Calculated properties

When the reaction Hf(N(CH3)2)2* + H* → Hf(N(CH3)2)* + HN(CH3)2* on Si-terminated HfSi(210) (axes b < c < a) is calculated with r2SCAN+rVV10//rev-vdW-DF2 (remark: this method puts whole depositions too far uphill), the ΔE_r (each adsorbed species calculated separately) is 0.73 eV.
We ran r2SCAN+rVV10//rev-vdW-DF2 on the surface reaction CH3CN* + O* ⟶ CH2CN* + OH* on the W(110) slab (remark: not checked against measurements) and found that its ΔE_r (each adsorbed species calculated separately) is 1.66 eV.
We ran optB88-vdW//rev-vdW-DF2 on the loss of one O atom from adsorbed CO2 to the Mo(110) surface, leaving CO* and O*, at a carbon precoverage of 5.3 atoms per nm² (slab cell with a surface area of 1.12 nm²) (remark: not checked against measurements; the surface itself rearranges; the layer rearranges into a lower form than its reference; the layer has a lower arrangement that the search missed) and found that its ΔE_r (each adsorbed species calculated separately) is -1.32 eV.
When the reaction [C5H9O2]* + Hf(NMe2)4 → NMe2* + [C5H9O2]Hf(NMe2)3* (Hf(NMe2)4 = tetrakis(dimethylamido)hafnium) at a full inhibitor layer of pivalic acid (bound by tBuCOOH → C5H9O2* + ½ H2; 3.8 per nm²) on bare Ru(0001) surface (in-plane cell area 1.57 nm²) is calculated with optB88-vdW//r2SCAN+rVV10 (remark: not checked against measurements; a chelated product may be lower; a product has no bond to the surface, and might desorb), the energy change of reaction from isolated reactants to adsorbed products is -0.80 eV.
We ran ωB97M-V//r2SCAN+rVV10 on the reaction C3H9Si* + H2O → C3H10OSi + H* at a full inhibitor layer of (dimethylamino)trimethylsilane (bound by SiMe3(NMe2) + H* → SiC3H9* + C2H7N; 2.7 per nm²) on native oxide of molybdenum, modeled as amorphous MoO3 with 4.1 OH per nm² (in-plane cell area 1.46 nm²) (remark: r2SCAN+rVV10 missed its lab check on layers' densities and losses; one patch of a glass that a learned potential made) and found that its energy change of reaction from isolated reactants to adsorbed products is -0.20 eV, its overall reaction energy, separated reactants to separated products is 0.54 eV and its gaseous product desorption energy is 0.73 eV.
We ran rev-vdW-DF2//r2SCAN+rVV10 on the reaction Br* + H* → HBr(g) (recombinative desorption) at the two atoms of one dimer (Ge-Br and Ge-H) on Ge(001)-(2×1):H surface, apart from the reacting sites (in-plane supercell area 2.56 nm²) (remark: not checked against measurements) and found that its E_rxn to fully separated products is 1.89 eV, its reaction energy with products still adsorbed is 1.57 eV and its ΔE_des of the gaseous product is 0.33 eV.
When the surface reaction CoO(CH2CHCH2)_ads → CoO_ads + CH2CHCH2_ads over Co(0001) is calculated with r2SCAN+rVV10//rev-vdW-DF2 (remark: this method puts whole depositions too far uphill), the ΔE_r (each adsorbed species calculated separately) is -0.01 eV.
When the reaction Al(N(CH3)2)2(Me-amd)* → Al(N(CH3)2)2* + Me-amd* on Al-terminated RuAl(100) (Me-amd: N,N'-dimethylacetamidinate) is calculated with r2SCAN+rVV10//rev-vdW-DF2 (remark: this method puts whole depositions too far uphill), the ΔE_r (each adsorbed species calculated separately) is -0.11 eV.
When COOH* dissociation into CO* and OH* on the Al/Sc-terminated Al3Sc(111) surface is calculated with r2SCAN+rVV10//rev-vdW-DF2 (remark: not checked against measurements), the ΔE_r (each adsorbed species calculated separately) is -1.04 eV.
When the reaction CH3OH* → CH2OH* + H* on Rh(111) precovered with 7.0 Cl per nm² (1.01 nm² cell) is calculated with RPBE//rev-vdW-DF2 (remark: not checked against measurements), the ΔE_r (each adsorbed species calculated separately) is 0.72 eV.
We ran rev-vdW-DF2 on the splitting of cyclo[CH2CH2CH2CHCHCH] into cyclohexa-1,3-diene and atomic hydrogen on nickel (111) (all species adsorbed) (chd: 1,3-cyclohexadiene) (remark: not checked against measurements) and found that its ΔE_r (each adsorbed species calculated separately) is -0.10 eV.
When Ta(CH3O)(NH)* dissociation to Ta(CH3O)N* + H* over ε-TaN(10-11) with N termination is calculated with RPBE//rev-vdW-DF2 (remark: this method puts whole depositions too far uphill), the ΔE_r (each adsorbed species calculated separately) is -0.54 eV.
When SiFI3(a) → SiFI2(a) + I(a) on the Si-terminated (112) face of the tetragonal polymorph of MoSi2 is calculated with r2SCAN+rVV10//rev-vdW-DF2 (remark: not checked against measurements; an adsorbate has partly split), the ΔE_r (each adsorbed species calculated separately) is -0.73 eV.
When the reaction Al(N(CH3)2)3* + TiCpCl3* → Al(N(CH3)2)3Cl* + TiCpCl2* on Al-terminated Al3Ti(110) is calculated with r2SCAN+rVV10//rev-vdW-DF2 (remark: this method puts whole depositions too far uphill; may include the slab's own magnetism), the ΔE_r (each adsorbed species calculated separately) is -0.70 eV.
We ran RPBE//rev-vdW-DF2 on the surface dissociation step N(CH3)3* + * → CH3N(CH2)CH3* + H* on Al/Rh-terminated RhAl(110) (remark: not checked against measurements) and found that its ΔE_r (each adsorbed species calculated separately) is 0.23 eV.
We ran rev-vdW-DF2//r2SCAN+rVV10 on the reaction BuSH → C4H8* + HS* + H* (in which further bonds part too; BuSH = butanethiol) on clean CoSi2(111) terminated by a Si-Co-Si trilayer (in-plane cell area 1.10 nm²) (remark: not checked against measurements; other bonds change too) and found that its energy change of reaction from isolated reactants to adsorbed products is -1.20 eV.